When a short-circuited Cr(110)/Hf0.5Zr0.5O2(001)/Cr(110) capacitor with a polar Pca2_1 film (8 cation layers, ordered cation arrangement, mismatch taken up by straining the bcc Cr, abrupt interfaces, no domain walls, P = 0 taken at cubic fluorite) is calculated with PBEsol with a finer k-mesh on r2SCAN+rVV10 geometries (remark: the same calculation in HSE06 missed its lab check; the electrode is strained by up to 5.4%), the electron barrier (interface that the polarization points away from) is 1.40 eV, the electron barrier (interface that the polarization points toward) is 1.69 eV, the hole barrier (interface that the polarization points away from) is 2.65 eV and the hole barrier (interface that the polarization points toward) is 2.36 eV.

We ran r2SCAN on r2SCAN+rVV10 geometries on a surface Si atom (bonded to H and 3 N; 0.2 Å below the adsorbate-free surface's top heavy atom; Si-N 1.64 to 1.79 Å; one of 2 alike) beside reacted trisilylamine (split into H6NSi3 (on N and Si) and 3 × H (on Si)) on bare β-Si3N4(0001) (coverage 0.67 per nm²) (remark: the surface is metastable, as it has a lower form; other products may be lower) and found that its Bader charge of Si (ground state) is 2.97 e, its Bader charge of Si (with the core hole, counting its charge) is 2.76 e and its range of the initial-state Si 2p3/2 shifts over the like atoms (highest less lowest) is 0.26 eV.

We ran r2SCAN on HSE06 geometries on the (Ti_{Hf}–S_{O}) defect complex in monoclinic HfO2 (P2_1/c) (charge -2, spin 1, on the O site with 3 Hf at a mean 2.08 Å, about C1 symmetry, nucleus: Ti with 6 O at 2.16 to 2.31 Å and 1 S at 2.33 Å, part of the defect and with the most spin) (remark: not checked against measurements) and found that its quadrupole coupling eQVzz/h of ⁴⁷Ti is -34.2 MHz.

We ran r2SCAN+rVV10 on one N2 molecule in amorphous Hf2Si2O5N2 (at one cell's bottleneck, in a ring of 4 Hf, 2 Si, 1 N and 5 O atoms, centred 1.08 Å from the nearest atom of the undisturbed glass, closest contact N to O 2.35 Å) (remark: a learned potential made the glass; bonds of the glass change; for the intact gas, which may also react with the glass; the barrier is only a lower bound for its path) and found that its length of the hop over the barrier is 2.3 Å, its largest net move of an atom of the glass in the hop over the barrier is 1.8 Å, its barrier of that single hop from its shallower side (at coarser settings) is 0.07 eV and its barrier of that single hop from its deeper side (at coarser settings) is 3.82 eV.

We ran GGA-PBEsol on a Cr_{i} center in 4H-SiC (lowest-energy structure on the migration pathway) (remark: the supercell may bias an open shell's anisotropy; not checked against measurements) and found that its lowest principal value of the elastic dipole (positive if it expands the crystal) (charge +1, Fermi level at the valence band top) is 1.3 eV, its middle principal value of the elastic dipole (positive if it expands the crystal) (charge +1, Fermi level at the valence band top) is 14.6 eV and its highest principal value of the elastic dipole (positive if it expands the crystal) (charge +1, Fermi level at the valence band top) is 14.6 eV.

We ran r2SCAN meta-GGA on Cl on Se's site next to Mo on W's site in 2H-WSe2 (P63/mmc) (2H polytype, at the measured lattice, charge +1) and found that its Bader charge of W (one atom 4.2 Å from the defect's centre) is 1.09 e and its Bader charge of Se (mean over 2 atoms 4.8 Å from the defect's centre) is -0.51 e.

We ran RPBE//r2SCAN+rVV10 on the etch step CH2F2(g) → CH2F (on 1 O) + F (on 1 Ge) (CH2F2 breaking its C-F bond) on adsorbate-free rutile GeO2(110) (in-plane cell area of 1.07 nm²) (remark: not checked against measurements; sensitive to the slab's thickness) and found that its activation barrier (from the adsorbed state) is 1.27 eV, its transition-state energy (relative to the separated reactants) is 1.41 eV, its reverse barrier is 2.28 eV and its overall barrier (largest rise from any state to a later one) is 1.41 eV.

We ran r2SCAN on HSE06 geometries on C on O's site next to Cl on O's site in monoclinic ZrO2 (P21/c) (charge -2, spin 1/2, on the O site with 4 Zr at a mean 2.21 Å and the O site with 3 Zr at a mean 2.09 Å, about C1 symmetry, nucleus: Cl with 3 Zr at 2.41 to 2.64 Å, 2 O at 2.63 to 2.69 Å and 1 C at 2.72 Å, part of the defect, 2.41 Å from the atom with the most spin) and found that its quadrupole coupling eQVzz/h of ³⁵Cl is 11.2 MHz and its net spin on the atom (in its Voronoi cell) is 0.015 electrons.

We ran r2SCAN+rVV10//rev-vdW-DF2 on the reaction MoCp(CO)2(NO)* → MoCp(CO)(NO)* + CO* on Mo(321) precovered with 10.8 H per nm² (A = 1.67 nm²) (remark: the same calculation in rev-vdW-DF2 missed its lab check on clean surfaces' barriers) and found that its energy of the transition state relative to the gas-phase reactant is -4.98 eV and its energy of the transition state less that on the clean surface, both relative to the gas is 1.52 eV.

We ran PBEsol ΔSCF on r2SCAN geometries on the (P_{Si}–N_{O}) defect complex in tetragonal HfSiO4 (I4_1/amd) (charge -2, atom: Hf with 7 O at 2.03 to 2.45 Å and 1 N at 2.14 Å, 2.1 Å from the defect) (remark: such values missed their lab check, which had only other elements; the frozen core may make Hf's shifts 10 to 20% too large) and found that its core-level Hf 4f binding-energy shift (relative to the perfect crystal) is -1.44 eV.

We ran HSE06 hybrid DFT on a complex of a vanadium interstitial defect and substitutional Au in Si-I (defect charge 0, total spin 1, approximate point group C3v) and found that its net spin on all the Au atoms is -0.14 electrons, its net spin on all the Si atoms is -0.20 electrons and its net spin on all the V atoms is 2.33 electrons.

We ran PBEsol ΔSCF on r2SCAN+rVV10 geometries on a surface N atom (bonded to 2 Al, and to Mo of the adsorbate; 0.2 Å above the adsorbate-free surface's top heavy atom) beside reacted MoF6 (split into F4Mo (on Al and N) and 2 × F (on Al)) on pristine AlN (10-10) facet (surface coverage 1.08 nm⁻²) (remark: its lab check passed, but had no case like this; other products may be lower; less sure, as electrons probably drifted into a level that the hole pulls down) and found that its core-level N 1s binding energy (from the vacuum level of the adsorbate-free surface, calibrated to one measured line) is 403.02 eV and its core-level N 1s binding-energy shift (relative to the substrate's own line) is 1.66 eV.